Simulation summary

HSE06 on r2SCAN+rVV10 geometries gives orthorhombic antipolar Hf0.5Zr0.5O2 (space group No. 61, Pbca) containing germanium on 3.12% and titanium on 3.12% of its cation sites (zero external stress, random alloy modelled by one Hf15Zr15GeTiO64 SQS) (remark: not checked against measurements) a calculated energy band gap (counting any defect levels) of 4.69 eV.

HISS gives a C dangling bond (backed by three Si) with added Br near the interface of SiO2 on the polar faces of 4H-SiC (1.0 Å into the 4H-SiC from interface 2, the C face, (000-1), of 4H-SiC against SiO2) (remark: one site in one model; shallow levels aren't counted; a lower structure may be missing) an equilibrium defect charge for any Fermi-level position in the band gap of 4H-SiC of 0.00 e.

r2SCAN on r2SCAN+rVV10 geometries predicts that a C atom (in C3NiO3; bonded to O and Ni) of the adsorbed product of the step Ni(CO)4 → Ni(CO)3* + CO* on bare Ir(111) (coverage 0.98 per nm²) (remark: the product may have lower forms) has a ground-state q_Bader(C) of 1.02 e, a QTAIM charge of C in the presence of the core hole, including the hole's charge of 0.40 e and a change in adsorbate Bader electron population from the ground state to the core-hole state (overestimates electron transfer) of 0.95.

HSE06 on r2SCAN geometries predicts that an O atom (bonded to 2 In and 2 Zn; 3.06 Å from the defect) at interstitial H (charge -1; as a hydroxyl; nearest metals Ga at 2.5 Å, Zn at 2.5 Å, In at 3.0 Å, In at 3.0 Å and Ga at 3.0 Å) in amorphous indium gallium zinc oxide with an atomic ratio of In:Ga:Zn = 1:3:6 (remark: such values missed their lab check; a learned potential made the glass; it may ionize in a larger cell; metals trap two of the electrons, and in HSE06 such forms are almost never as stable as charge +1) has a ¹⁷O quadrupole coupling C_Q (eQV_zz/h) of -3.09 MHz.